Simulation summary

LaGdO2 (R-3m); Boltzmann equation in r2SCAN (remark: without scattering by electrons or spins; metallic, and in good metals electrons carry most of the heat; the lattice part leaves out scattering by electrons, so may be too high); ratio of largest to smallest principal lattice thermal conductivity at 300 K from the phonon Boltzmann equation at the r²SCAN level: 1.49; lattice thermal conductivity along the least conductive direction at 300 K (BTE, r2SCAN): 21.22 W/(m·K); r2SCAN BTE lattice thermal conductivity at 300 K, averaged over x, y and z: 28.19 W/(m·K); isotropically averaged lattice contribution to the thermal conductivity for a crystallite size of 50 nm at 300 K (DFT, r2SCAN): 11.0 W/(m·K)
ZnTe (F-43m); Boltzmann equation in r2SCAN+rVV10; ratio of largest to smallest principal lattice thermal conductivity at 300 K from the phonon Boltzmann equation at the r²SCAN level: 1.00; lattice thermal conductivity along the least conductive direction at 300 K (BTE, r2SCAN): 20.56 W/(m·K); mode-averaged phonon linewidth normalized by frequency at 300 K in r2SCAN with van der Waals corrections: 1.1 %; r2SCAN BTE lattice thermal conductivity at 300 K, averaged over x, y and z: 20.56 W/(m·K); vs experimental value: thermal conductivity = 0.18 W/(cm K), or 18 W/(m K) (300 K, lattice part)
TiSn9O20 (C2/m); Boltzmann equation in r2SCAN+rVV10; ratio of largest to smallest principal lattice thermal conductivity at 300 K from the phonon Boltzmann equation at the r²SCAN level: 1.38; lattice thermal conductivity along the least conductive direction at 300 K (BTE, r2SCAN): 20.73 W/(m·K); mean relative phonon linewidth at 300 K (BTE, r2SCAN): 0.93 %; average κ_lat (r2SCAN+vdW, 300 K): 24.61 W/(m·K)
ZrTeSe (P3m1); Boltzmann equation in r2SCAN+rVV10 (remark: without scattering by electrons); ratio of largest to smallest principal lattice thermal conductivity at 300 K from the phonon Boltzmann equation at the r²SCAN level: 5.12; κ_lat along the lowest-conductivity axis (T = 300 K, r2SCAN+rVV10): 1.86 W/(m·K); r2SCAN BTE lattice thermal conductivity at 300 K, averaged over x, y and z: 6.96 W/(m·K)
Y2CuGe4O12 (P-1); Boltzmann equation in r2SCAN (remark: without scattering by spins); ratio of largest to smallest principal lattice thermal conductivity at 300 K from the phonon Boltzmann equation at the r²SCAN level: 1.45; lattice thermal conductivity along the least conductive direction at 300 K (BTE, r2SCAN): 3.26 W/(m·K); r2SCAN BTE lattice thermal conductivity at 300 K, averaged over x, y and z: 4.07 W/(m·K)